DFT results

crystal; symmetry; case; method; remark; γ_surf [J/m^2]; experimental value
C14 Laves phase Re₂Y; -; (10-10) facet, thickness t = 14.1 Å; AM05; doubtful: it includes the strain energy of another functional's geometry; 2.45; -
scandium orthoaluminate perovskite; -; (0 0 1) facet, thickness t = 7.5 Å; MS2; doubtful: it includes the strain energy of another functional's geometry; 1.92; -
Tl2ClBr; R-3m; (11-20) surface, 9.1 Å film; PET-MAD-S 1.6 (machine-learned potential); -; 0.15; -
PtRu2GaAl2; Cmmm; (100) surface, 8.5 Å film; DFT-PBE; -; 1.93; -
VHfGe; I4/mmm, tetragonal; (0 0 1) facet, thickness t = 21.6 Å; PET-MAD-S 1.6 (machine-learned potential); -; 1.92; -
ordered Hf₀.₅Ti₀.₅N; P-3m1, trigonal; (10-10) facet, thickness t = 10.5 Å; PET-OMat-S (machine-learned potential); -; 1.55; -
wolfram; -; (3 1 1) facet, thickness t = 3.8 Å; PET-OMAD-S (machine-learned potential); -; 3.79; W (Im-3m): mean surface energy = 2.9 J/m²
IrO2; P42/mnm; (100) surface, 13.5 Å film; DFT-PBEsol; -; 2.25; -
Hg2AsI; R3m; (11-20) surface, 4.5 Å film; MACE-MPA-0 (machine-learned potential); -; 0.03; -
AlGa₂In₂P₅; R3m, rhombohedral; (11-20) facet, thickness t = 6.0 Å; PET-OMat-S+D3(BJ) (machine-learned potential); -; 0.93; -
NiW; P4/mmm, tetragonal; (1 1 0) facet, thickness t = 5.6 Å; DFT-PBEsol; -; 3.26; -
Zr₄CAs₄; I4/mmm, tetragonal; (1 0 0) facet, thickness t = 9.3 Å; PET-OMAD-S (machine-learned potential); -; 0.68; -
CuAsN₂; I-42d, tetragonal; (1 1 0) facet, thickness t = 9.6 Å; DFT (LDA); -; 1.19; -
OsCa₂H₆; Fm-3m, cubic; (1 1 1) facet, thickness t = 16.5 Å; DFT-PBE; doubtful: it includes the strain energy of another functional's geometry; 0.50; -
NbWMo; Fmm2; (010) surface, 11.3 Å film; PET-OMat-S (machine-learned potential); -; 2.74; -
Hf2CN; R-3m; (11-20) surface, 6.4 Å film; DFT-PBEsol; -; 3.53; -
Al₂GaP₃; Imm2, orthorhombic; (1 0 0) facet, thickness t = 5.8 Å; BLYP+D3(BJ); doubtful: it includes the strain energy of another functional's geometry; 1.34; -
platinum; -; (0 0 1) facet, thickness t = 15.6 Å; DFT (LDA); -; 2.45; Pt (Fm-3m): mean surface energy = 2.28 J/m² (polycrystal)
lithium iron arsenide; P4/nmm, tetragonal; (1 0 0) facet, thickness t = 9.3 Å; r2SCAN+rVV10; doubtful: it includes the strain energy of another functional's geometry; 1.68; -
BC₂N; P222₁, orthorhombic; (1 1 0) facet, thickness t = 5.1 Å; DFT-PBE; doubtful: it includes the strain energy of another functional's geometry; 1.96; -
ordered Hf₀.₅Ti₀.₅O₂; Pmma, orthorhombic; (1 0 0) facet, thickness t = 7.8 Å; DFT-PBE; doubtful: it includes the strain energy of another functional's geometry; 0.71; -
wurtzite gallium monoarsenide; -; (11-20) facet, thickness t = 6.0 Å; PET-OMAD-S (machine-learned potential); -; 0.60; GaAs (zinc-blende, F-43m): surface energy = 0.86 J/m² ((110) face)
ordered AlP₀.₇₅As₀.₂₅; Cm, monoclinic; (0 1 0) facet, thickness t = 5.9 Å; PBE+D3(BJ); doubtful: it includes the strain energy of another functional's geometry; 1.20; -
hexagonal zinc monoselenide; -; (11-20) facet, thickness t = 4.0 Å; DFT-PBEsol; -; 0.33; ZnSe (F-43m): surface energy = 0.6 J/m² ((110) face, fracture energy, fracture experiments)
NiCo₂Ti₃Si₃; Amm2, orthorhombic; (1 1 0) facet, thickness t = 7.0 Å; PET-OMat-S (machine-learned potential); -; 2.44; -
fct iron platinum; -; (1 0 1) facet, thickness t = 13.1 Å; MEAM (force field); -; 2.32; -
α-zirconium monosilicide; Pnma, orthorhombic; (1 0 0) facet, thickness t = 6.9 Å; PET-MAD-S 1.6 (machine-learned potential); -; 2.57; -
LiScO2; P41212; (001) surface, 8.2 Å film; rSCAN; doubtful: it includes the strain energy of another functional's geometry; 1.35; -
SnPb₄Se₅; R-3m, rhombohedral; (11-20) facet, thickness t = 8.7 Å; DFT (LDA); doubtful: it includes the strain energy of another functional's geometry; 0.41; -
In2PSb; R-3m; (11-20) surface, 8.0 Å film; DFT-PBE; -; 0.44; -
CuAl; C2/m, monoclinic; (1 0 0) facet, thickness t = 12.9 Å; DFT-PBE; -; 0.80; -
MoSi₃C₄; P3m1, trigonal; (11-20) facet, thickness t = 4.6 Å; DFT-PBEsol; -; 2.50; -